Calculated properties

r2SCAN gives substitutional Ce (CeNb) in bcc niobium (1 in 32) a D(E) averaged from about 0.4 eV below to about 0.4 eV above E$_{F}$ of 1.348 states/eV per atom.
PBEsol predicts that the (010) surface of TaNb2Mo3 [Amm2] (4.8 Å film) has a surface energy per unit area of 3.23 J/m2.
N12 gives the (10-10) surface of Cs2PbCl6 [P-3m1] (6.3 Å film) an ionization potential of 6.24 eV.
HSE06 gives a W substitutional on Mo (WMo) in monoclinic hafnium molybdate [C2/c, #15] (1 in 8) a lattice constant a of 11.36 Å, a b-axis lattice constant of 7.996 Å, a cell parameter along the c axis of 7.452 Å, an average bond length at the dopant site (5 nearest neighbors) of 1.867 Å and a change in average atomic volume of -0.022 %.
optB88-vdW predicts that neutral Nb on the Zr site (NbZr) (site 3 of 3) in Zr$_{6}$NbMoC$_{8}$ [C2/m, #12] (48-atom cell, from the pure elements) (remark: doubtful: it includes the strain energy of another functional's geometry) has an E$_{f}$ of 0.78 eV.
r2SCAN gives Rb substituting for Ba (9-fold site) in Ba3Sc4O9 [R-3m] (8.33% Rb) a lattice constant a of 5.793 Å, a cell parameter along the c axis of 23.80 Å, an average bond length at the dopant site (9 nearest neighbors) of 2.955 Å and a change in average atomic volume of 0.074 %.
r2SCAN gives ordered LuTe$_{0.5}$Se$_{0.25}$S$_{0.25}$ [P2/m, #10] a theoretical density of 9.242 g/cm^3, a mean nearest-neighbor separation of 2.765 Å, a lattice constant a of 7.052 Å, a b-axis lattice constant of 4.014 Å, a cell parameter along the c axis of 7.147 Å and a lattice angle β of the conventional cell of 108.8 degrees.
HISS predicts that a Si substitutional on Ga (SiGa) (12-fold site) in Y$_{7}$Ga$_{3}$N$_{2}$ [P2/m, #10] (1 in 6) has a D(E) averaged from about 0.4 eV below to about 0.4 eV above E$_{F}$ of 0.344 states/eV per atom.
PBEsol predicts that an As substitutional on Te (AsTe) (site 2 of 5) in ordered Ga$_{1.5}$Al$_{0.5}$Se$_{0.5}$Te$_{2.5}$ [Cm, #8] (1 in 15) has a substitutional energy of 0.51 eV.
HSE06 gives the (010) surface of In4GaTe5 [Immm] (12.3 Å film) a work function of 4.45 eV.
PBEsol gives a neutral Nb vacancy in TiNbCo5Al [P4/mmm] (32-atom cell, from the pure elements) an E$_{f}$ of 4.29 eV.
LDA predicts that a neutral C vacancy (VC) in Sc$_{8}$C$_{3}$NS$_{3}$ [R-3m, #166] (30-atom cell) has a D(E) averaged from about 0.4 eV below to about 0.4 eV above E$_{F}$ of 0.446 states/eV per atom.
PBEsol gives the (11-20) surface of CuTiGe [P63mc] (6.1 Å film) a surface energy per unit area of 1.85 J/m2.
PBEsol gives the (11-20) face of TlCdCrCl$_{6}$ [P312, #149] (13.0 Å film) a maximum spin magnetic moment on a single atom of 2.714 Bohr magnetons.
r2SCAN gives a neutral Hf vacancy (VHf) in HfTa$_{3}$C$_{4}$ [I4/mmm, #139] (32-atom cell) a D(E) averaged from about 0.4 eV below to about 0.4 eV above E$_{F}$ of 0.232 states/eV per atom.
PBEsol gives the (110) face of SrMg$_{3}$La$_{2}$ [P4/mmm, #123] (11.3 Å film) a work function of 3.05 eV.
PBEsol predicts that LaReIn$_{5}$ [P4/mmm, #123] has a mean atomic volume of 24.1 Å^3/atom.
PET-MAD-S 1.6 (machine-learned potential) gives Ba$_{3}$LaS$_{4}$ [P2/c, #13] a formation energy from the elements of -2.44 eV atom⁻¹.
HSE06 predicts that the (11-20) surface of Y2Cu2GeSn [P3m1] (4.4 Å film) has an electron affinity (EA) of 3.21 eV.
DD-RSH-CAM predicts that a N substitutional on O (NO) (site 4 of 5) in ScAlTiO$_{5}$ [Cmc2$_{1}$, #36] (1 in 30) has a calculated max. energy gap near E$_{F}$ of 3.869 eV, a calculated energy gap between occupied and unoccupied states of 3.869 eV, a M$_{tot}$ per cell of 1 Bohr magnetons and a maximum spin magnetic moment on a single atom of 0.591 Bohr magnetons.
PBEsol predicts that a neutral Mo-on-Zr antisite in Zr2Mo3Si4 [P21/c] (36-atom cell, from the pure elements) has an E$_{f}$ of 2.39 eV.
PBEsol gives a Ni substitutional on Si (NiSi) in tribarium silicate [I4/mcm, #140] (1 in 4) a substitutional energy of 8.41 eV.
r2SCAN gives the (110) surface of Cs2Pt3Te4 [Fmmm] (6.0 Å film) a mean nearest-neighbor separation of 2.830 Å, a film thickness (nucleus to nucleus) of 5.247 Å and a separation of the closest pair of atoms of 2.530 Å.
HSE06 gives a freestanding sheet of scandium thiophosphate a calculated max. energy gap near E$_{F}$ of 3.030 eV and a calculated energy gap between occupied and unoccupied states of 3.030 eV.